DFT results

a bilayer of GaSe-type GaInS2 (S-In-Ga-S from the bottom) on HfSe2 in AbC BccB stacking (sites lettered from the bottom, anions in capitals, strained to a common lattice) was studied in optB86b-vdW (remark: not checked against measurements), where its electrostatic potential step (vacuum above minus below) equals 289.8 mV, its interlayer shear mode of rigid layers equals 11.4 cm-1 and its interlayer breathing mode of rigid layers equals 28.0 cm-1.